Calculated properties

When a sheet of TiGePTe2 (space group R3m) (1 layer) is calculated with r2SCAN+D3(BJ)-ATM (remark: doubtful), the work function is 5.21 eV. When YNi3Rh2 (space group P6/mmm, hexagonal) is calculated with rSCAN, the net magnetic moment is 0.42 μB per atom. When the (100) surface of tetragonal rutile VO2 (thickness t = 11.3 Å) is calculated with r²SCAN, the work function is 5.98 eV. Measurements on VO2 (P21/c) find a work function of 4.81 eV. When the (110) surface of SnGeTe2 (space group P4/mmm, tetragonal) (thickness t = 6.1 Å) is calculated with WC, the calculated band gap is 0.37 eV.